Simulation summary

Formula & Space group & Functional & Result \\
\hline
Rb2InMoF6 (rubidium indium molybdenum fluoride) & Fm-3m & r²SCAN+U & Néel point 1.2 K; molecular-field ordering temperature 1.6 K; Curie–Weiss temperature -2.7 K; bandwidth of spin-wave excitations 0.37 meV \\
CaFe3Si2 (calcium iron silicide) & P6/mmm & HSE06 hybrid DFT & computed band gap 0.00 eV \\